First-principles data

At the r2SCAN+rVV10 level, Cs2ThBr6 [P-3m1] shows a band centre from the valence band top (filled shells, Br 4p) of -1.10 eV.
At the r2SCAN+rVV10 level, InSbSe [Cm] shows a band centre from the valence band top (filled shells, Sb 5p) of -2.61 eV, an electrons per atom (filled shells, Se 4p) of 4.5 and a band centre from the valence band top (filled shells, Se 4p) of -2.49 eV.
According to r2SCAN+rVV10, ordered GeI0.5Cl1.5 [C2/m] has a band centre from the valence band top (filled shells, Cl 3p) of -2.79 eV.
According to r2SCAN+rVV10, ordered RbYTe1.5Se0.5 [P3m1] has a band centre from the valence band top (filled shells, Te 5p) of -1.72 eV, an electrons per atom (filled shells, Se 4p) of 4.9 and a band centre from the valence band top (filled shells, Se 4p) of -2.33 eV.
At the r2SCAN meta-GGA level, MgGaCrS4 [Imma] shows a band centre from the valence band top (filled shells, S 3p) of -2.38 eV.
According to r2SCAN meta-GGA, FePa2S6 [P2_1/c] has a band centre from the valence band top (filled shells, S 3p) of -3.13 eV.
According to r2SCAN+rVV10, Tl3I2Cl [C2/c] has a band centre from the valence band top (filled shells, Cl 3p) of -2.39 eV.
According to r2SCAN+rVV10, ordered InTe0.75Se0.25 [Pmn2_1] has a band centre from the valence band top (filled shells, Te 5p) of -2.77 eV, an electrons per atom (filled shells, Se 4p) of 4.5 and a band centre from the valence band top (filled shells, Se 4p) of -3.17 eV.
According to r2SCAN+rVV10, Rb2SiTeSe2 [C2/m] has a band centre from the valence band top (filled shells, Te 5p) of -1.07 eV, an electrons per atom (filled shells, Se 4p) of 4.8 and a band centre from the valence band top (filled shells, Se 4p) of -2.15 eV.
According to r2SCAN meta-GGA, CmZn3As3 [R-3] has a band centre from the valence band top (filled shells, As 4s) of -11.04 eV, an electrons per atom (filled shells, As 4p) of 4.3 and a band centre from the valence band top (filled shells, As 4p) of -2.84 eV.
According to r2SCAN+rVV10, Ca3Ga2Sb4 [C2/c] has a band centre from the valence band top (filled shells, Sb 5p) of -2.67 eV.
At the r2SCAN meta-GGA level, La2MgZnS5 [Cmc2_1] shows a band centre from the valence band top (filled shells, S 3p) of -2.18 eV.
According to r2SCAN+rVV10, SrCeAg2Br8 [P-1] has a band centre from the valence band top (filled shells, Br 4p) of -2.24 eV.
At the r2SCAN+rVV10 level, CsBiMgSe3 [P2_1/m] shows a band centre from the valence band top (filled shells, Se 4p) of -1.59 eV.
According to r2SCAN+rVV10, CsRbPaBr6 [P-31c] has a band centre from the valence band top (filled shells, Pa 5f) of -1.31 eV, an electrons per atom (filled shells, Br 4p) of 5.4 and a band centre from the valence band top (filled shells, Br 4p) of -3.33 eV.
At the r2SCAN+rVV10 level, CsLa2CuSeS3 [Cmcm] shows a band centre from the valence band top (filled shells, Cu 3d) of -1.56 eV, an electrons per atom (filled shells, Se 4p) of 4.8, a band centre from the valence band top (filled shells, Se 4p) of -2.30 eV, an electrons per atom (filled shells, S 3p) of 4.8 and a band centre from the valence band top (filled shells, S 3p) of -2.62 eV.